Computed values

| formula | space group | theory | calculated direct band gap [eV] | calculated band gap with SOC [eV] | experimental value |
|---|---|---|---|---|---|
| C17H13N3O | P-1 | HSE06 | 3.19 | 3.15 | - |
| Sc2S3 | C2/m | HSE06 | 2.52 | 1.89 | Sc2S3 (Fddd): band gap 2.78 eV, band gap 2.8 eV |